Simulation summary

Within HSE06, Ca3Cu3AsP2 [P6_3/mmc, #194] is found to have a computed band gap of 0.41 eV.